DFT results

Q: What does revPBE0+SOC give for Lu₂BiSbO₈ (C2, No. 5) (remark: doubtful)?
A: The enthalpy of mixing ΔH_mix from the C2/c end members LuBiO₄ and LuSbO₄ is 9.377 meV atom⁻¹.